{"compound": "CSi₃", "space_group": "#187", "system": "+1.5% biaxial strain in the (0001) plane", "method": "GFN1-xTB (tight binding)", "mean density of states in a window of roughly ±0.2 eV centred on E_F [states/eV per atom]": 0.062, "strain energy per atom [meV atom⁻¹]": 4.678, "⟨σ_∥⟩ (tension positive) [GPa]": 3.180}
{"compound": "ferroelectric LiNbO3", "space_group": "R3c", "system": "+1.2% shear strain between [0001] and [1-100]", "method": "HISS", "theoretical band gap [eV]": 5.8, "experiment": "unstrained LiNbO3 (R3c): optical gap = 3.7 eV (298 K)"}
{"compound": "MgZnC4N4S4", "space_group": "I-4", "method": "GGA-PBEsol", "incompressibility [GPa]": 4}
{"compound": "Hf4PbGeAs6", "space_group": "I-42m", "method": "MACE-MPA-0 (machine-learned potential)", "v_t (polycrystal) [km s⁻¹]": 2.316, "Debye characteristic temperature from elastic data [K]": 285.3}
{"compound": "BaAg2S2", "space_group": "I41/amd", "method": "GGA-PBEsol", "lowest zone-center optical phonon frequency (negative if imaginary) [cm-1]": 17.43, "average high-frequency dielectric constant": 6.302, "direction-averaged n(0)": 2.510, "n_e − n_o": 0.029}
{"compound": "Cs₄HCl₂Br", "space_group": "#10", "method": "PBEsol0", "theoretical band gap [eV]": 4.8}
{"compound": "Sr₂CdI₆", "space_group": "#162", "method": "B1WC", "theoretical E_g (direct) [eV]": 3.523}
{"compound": "MgLaNO", "space_group": "#123", "method": "MACE-MPA-0 (machine-learned potential)", "C44 [GPa]": 57.32, "Poisson's ratio (Hill)": 0.255, "v_L (polycrystal) [km s⁻¹]": 5.776, "v_t (polycrystal) [km s⁻¹]": 3.314, "Debye characteristic temperature from elastic data [K]": 444.1}
{"compound": "Ta₃Pt₄Cu", "space_group": "#47", "system": "on the lattice of Ta3Ru4Cu", "method": "r²SCAN", "lowest zone-center optical phonon frequency (negative if imaginary) [cm-1]": -119.4}
{"compound": "LiZn₂ScSe₄", "space_group": "#121", "system": "on the lattice of LiZn2GaSe4", "method": "HSE", "theoretical E_g (direct) [eV]": 3.304}
{"compound": "Y2O2Se", "space_group": "P-3m1", "system": "+3.6% biaxial strain in the (0001) plane, other dimensions held", "method": "LDA (VWN)", "theoretical E_g (direct) [eV]": 2.254}
{"compound": "CuI", "space_group": "#67", "method": "LDA", "theoretical E_g (direct) [eV]": 1.534, "experiment": "CuI (γ, zincblende, F-43m): band gap = 3.12 eV (0 K, direct)"}
{"compound": "Cu₃Ni₃Sn₂", "space_group": "#69", "system": "+3% biaxial strain in the (100) plane, other dimensions held", "method": "r²SCAN", "lowest zone-center optical phonon frequency (negative if imaginary) [cm-1]": 40.02}
{"compound": "Co₄As₄SeS₃", "space_group": "#146", "method": "PBE0-1/3", "C44 [GPa]": 136.0, "highest phonon frequency at q = 0 for the cell used in the calculation [cm-1]": 420.6, "Poisson's ratio (Hill)": 0.151, "v_L (polycrystal) [km s⁻¹]": 6.697, "v_t (polycrystal) [km s⁻¹]": 4.294, "Debye characteristic temperature from elastic data [K]": 575.1}
{"compound": "YTiF₆", "space_group": "#225", "method": "r²SCAN", "volume [Å^3/atom]": 18}
{"compound": "TaNb₂SiC₄", "space_group": "#156", "method": "r²SCAN+rVV10", "mean density of states in a window of roughly ±0.2 eV centred on E_F [states/eV per atom]": 0.469}
{"compound": "Al₄AsSb₃", "space_group": "#156", "system": "+1.5% uniaxial strain along [0001]", "method": "r²SCAN", "remark": "without LO-TO splitting", "highest-frequency Γ mode without LO–TO splitting [cm-1]": 352}
{"compound": "Cs₂Rb₂K₃NaS₄", "space_group": "#42", "method": "r²SCAN", "theoretical band gap [eV]": 2.7}
{"compound": "SnPbGe₂", "space_group": "#26", "system": "+0.8% biaxial strain in the (001) plane", "method": "HSE", "mean density of states in a window of roughly ±0.2 eV centred on E_F [states/eV per atom]": 0.039, "strain energy per atom [meV atom⁻¹]": 1.306, "⟨σ_∥⟩ (tension positive) [GPa]": 0.895}
{"compound": "SnSTe", "space_group": "#12", "method": "HSE", "mean density of states in a window of roughly ±0.2 eV centred on E_F [states/eV per atom]": 0.120}
{"compound": "Hf₂WPd", "space_group": "#123", "system": "+4.5% uniaxial strain along [110]", "method": "rev-vdW-DF2", "volume [Å^3/atom]": 18}
{"compound": "Cs₂KAt₃", "space_group": "#164", "method": "GGA-PBEsol", "total (electronic + ionic) dielectric constant": 6}
{"compound": "MoN₂", "space_group": "#194", "system": "at 10 GPa", "method": "PBEsol+DMFT", "largest screened d-shell local moment in the paramagnetic phase [μ_B]": 0.028, "max. d-shell μ_inst [μ_B]": 1.659}
{"compound": "Cd3Zn2Se3STe", "space_group": "Cm", "method": "Stillinger-Weber (force field)", "volume [Å^3/atom]": 26}